At the r²SCAN+rVV10 level, monoclinic AlSBr [C2/m] shows an energy above the hull (EAH) of 15 meV atom⁻¹, an energy of cohesion of 4.01 eV per atom and a density ρ of 2.97 g cm⁻³.
According to r²SCAN+rVV10, monoclinic C14H16N6O2 [Cc] has an average volume per atom of 9 Å3/atom.
At the r²SCAN+rVV10 level, RbNpBr6 [C2/m] shows a hole effective mass along the b axis of 2.8 m_0, a hole effective mass at 14° from the c axis of 4.1 m_0 and an effective hole mass along a direction tilted 14° from the normal to the b–c plane of 15 m_0.
At the r2SCAN meta-GGA level, hexagonal Pd13Y3B2 [P6/mmm] shows an average volume per atom of 17 Å3/atom.
According to r²SCAN+rVV10 shifted to the HSE06 gap, rhombohedral C12H30IKN6O6 [R-3] has a refractive index n (λ → ∞) of 1.61, an ε∞ of 2.59, a refractive index at 589 nm of 1.63, a birefringence in the long-wavelength limit of 0.007, a 589 nm birefringence of 0.007 and an Abbe coefficient of 46.
According to r2SCAN meta-GGA, orthorhombic IrCo2Hf3 [Cmmm] has a mean imaginary dielectric constant ε₂ due to interband transitions at wavelengths of 800 to 2500 nm of 23.
According to r2SCAN meta-GGA, rhombohedral Pu3Tl2LiO12 [R-3m] has an average volume per atom of 17 Å3/atom.
According to r2SCAN meta-GGA, tetragonal Pt4Sr2GeSi3 [P-4m2] has an unscreened free-carrier plasma energy ħω_p of 4.91 eV, a minimum principal-axis bare plasma energy ħω_p,min of 2.79 eV, a lowest volume plasmon energy Ep of 16.06 eV, a −ε′/ε″ (633 nm) of 0.93, a solar absorptivity of the opaque material of 34 % and a visible light transmittance of a 10 nm film of 39 %.
At the r2SCAN meta-GGA level, hexagonal AlGaMg14 [P-6m2] shows a hyperbolic bandwidth of 0.00 eV and a mean imaginary dielectric constant ε₂ due to interband transitions at wavelengths of 800 to 2500 nm of 87.
According to r2SCAN meta-GGA, Mg3Ni2Sn2 [R-3m] has an elastic stiffness constant C11 of 151 GPa, an elastic stiffness constant C12 of 92.6 GPa, an elastic stiffness constant C13 of 45.8 GPa, an elastic stiffness constant C33 of 83.1 GPa, an elastic stiffness constant C44 of 30.8 GPa and an elastic stiffness constant C14 of -9.3 GPa.
According to r2SCAN meta-GGA, tetragonal PtIr3Sr2Sb4 [P-4m2] has an intensity reflection coefficient at 450 nm of 40 %, an intensity reflection coefficient at 550 nm of 43 %, an intensity reflection coefficient at 633 nm of 51 % and an intensity reflection coefficient at 650 nm of 53 %.
According to r²SCAN+U, trigonal IrRhNiO6 [P-31c] has an average volume per atom of 11 Å3/atom.